Computed values

gas-phase dissociative electron attachment e⁻ + SnMe(NMe2) → Sn(NMe2) + CH3⁻; PBE0-D3(BJ)//ωB97X-D3(BJ) (remark: not checked against measurements); thermochemical onset at 0 K 2.46 eV
gas-phase dissociative electron attachment e⁻ + BH(OMe) → BH⁻ + OCH3; CCSD(T)//ωB97X-D3(BJ) (remark: not checked against measurements); thermochemical onset at 0 K 4.89 eV